Simulation summary

Q: What does LAK with a full core hole on r2SCAN geometries give for the mean spectrum of 8 random O atoms in low-density amorphous InGaZnO4 (5.24 g/cm³) (defect-free, quenched sample 6, 1 eV broadening, energy scale calibrated to ZnO's measured peak) (remark: such values missed their lab check; a learned potential made the glass)?
A: The oxygen K-edge photoabsorption onset (defined by σ reaching 0.25 Mb) is 532.11 eV, the centroid energy of the O K-edge absorption spectrum between 528 and 548 eV is 538.45 eV, the O K-edge XAS peak position (1st of 2 peaks) is 534.4 eV and the O K-edge absorption peak energy (2nd of 2 peaks) is 536.2 eV.